Simulation summary

Ti$_3$Ir$_2$In$_3$ in #189 by BEEF-vdW -> DOS near E$_F$ (about ±0.2 eV) 0.448 states/eV per atom
Co$_3$Si in #63, (010) surface, t$_{film}$ = 3.7 Å by DFT (PBEsol) (remark: doubtful) -> net magnetization 1.02 μB per atom
In2PSb in P21/m by PET-OMAD-S (machine-learned potential) -> heat of formation 0.07 eV/atom
SrCaAl4O8 in Imm2, N substituting for O (site 1 of 3), 1 in 24 by r2SCAN meta-GGA -> calculated largest spacing between adjacent energy levels near the Fermi level 2.592 eV, calculated energy of the lowest unoccupied state relative to the highest occupied state 1.878 eV
ZrTaNb2 in P4/mmm by mBEEF -> DOS near E$_F$ (about ±0.4 eV) 1.463 states/eV per atom
YTi$_2$Al$_4$ in #139, (100) surface, t$_{film}$ = 6.8 Å by HISS (remark: doubtful: it includes the strain energy of another functional's geometry) -> surface energy 1.89 J m⁻²
CrFe$_4$Rh in #216 by HSE06 hybrid DFT -> DOS near E$_F$ (about ±0.4 eV) 0.452 states/eV per atom, degree of spin polarisation around E$_F$ -44.39 %, maximum local spin moment 2.949 μB
GdScSi in #139 by r2SCAN meta-GGA -> DOS near E$_F$ (about ±0.2 eV) 0.448 states/eV per atom, degree of spin polarisation around E$_F$ 51.81 %, maximum local spin moment 7.023 μB
BeZn$_4$S$_5$ in #160, Ga$_\text{Zn}$ center (site 1 of 4), 1 out of 12 by HSE06 hybrid DFT -> calculated largest spacing between adjacent energy levels near the Fermi level 2.347 eV, calculated energy of the lowest unoccupied state relative to the highest occupied state 0.415 eV, net magnetic moment of the simulation cell (spin only) 1 μB, maximum local spin moment 0.261 μB
Sc$_3$Pt$_2$Al in #71, (100) surface, t$_{film}$ = 7.1 Å by r2SCAN meta-GGA -> calculated energy gap 0.00 eV
Ti$_3$Ge in #223, Sb$_\text{Ge}$ center, 1 out of 8 by DFT (PBEsol) -> substitution energy 0.22 eV
Sr2AuAl7 in P4mm, Ni substituting for Al (site 1 of 5), 1 in 28 by r²SCAN+rVV10 -> DOS near E$_F$ (about ±0.4 eV) 0.302 states/eV per atom